DFT results

Within DFT-LDA, an atomically thin sheet of 3R-MoSSe (R3m, #160) (2L) (remark: doubtful) is found to have a CBM depth below vacuum of 5.11 eV.

Within r2SCAN meta-GGA, the (110) face of chalcopyrite AgGaS2 (film 12.0 angstroms in thickness) is found to have a CBM depth below vacuum of 4.16 eV.

Within HSE06@PBE, the (110) face of rutile GeO2 (P4_2/mnm, #136) (film 15.7 angstroms in thickness) is found to have a CBM depth below vacuum of 6.01 eV.

The (10-10) face of Ga5AlN6 (P31m, #157) (film 4.8 angstroms in thickness) was studied in PBEsol+D3(BJ), where its CBM depth below vacuum equals 4.06 eV.